Calculated properties

Within PBEsol+SOC, RuIr3 [Pm-3m] is found to have a density of states within about 0.2 eV of the Fermi level of 0.951 states/eV per atom.

Within DFT-HSE06, RuLu2Ca [P4/mmm] (at the lattice parameters of CaY2Ru) is found to have a calculated band gap of 0.00 eV.

Sn2Ni2PbO7 [I4/mmm] (at the lattice parameters of BaNi2Sn2O7) was studied in DFT-r2SCAN, where its magnetic moment equals 0.33 μB per atom.

AlTe [R3m] (6 GPa) was studied in B3LYP, where its calculated band gap equals 1.49 eV.